Within r2SCAN+U, monoclinic lanthanum nickel manganese oxide is found to have a rms displacement at 298 K (La, a) of 0.070 Å, a rms displacement at 298 K (La, b) of 0.073 Å, a rms displacement at 298 K (La, c) of 0.070 Å, a rms displacement at 298 K (Ni, a) of 0.060 Å, a rms displacement at 298 K (Ni, b) of 0.060 Å and a rms displacement at 298 K (Ni, c) of 0.061 Å.

Within r2SCAN, AuCuNa4As2 (space group C2/m, monoclinic) is found to have a mean on site force constant (Na) of 30 N/m, a mean on site force constant (Cu) of 92 N/m, a mean on site force constant (Au) of 99 N/m and a mean on site force constant (As) of 110 N/m.

Within HSE06 + spin-orbit coupling, Ba3Hf2Se7 (space group I4/mmm) is found to have a undoped conductivity over relaxation time (600 K) of 0.00093 ×10¹⁸ per Ω m s and a undoped conductivity over relaxation time (900 K) of 0.037 ×10¹⁸ per Ω m s.

Conduction electrons in TaLaS4 (space group I4_1/amd, tetragonal) was studied in HSE06 + spin-orbit coupling, where its Seebeck coefficient at 600 K (doping 1e+18 per cm³) equals -542 μV/K, its Seebeck coefficient at 600 K (doping 1e+19 per cm³) equals -346 μV/K, its Seebeck coefficient at 600 K (doping 1e+20 per cm³) equals -165 μV/K and its Seebeck coefficient at 600 K (doping 1e+21 per cm³) equals -46 μV/K.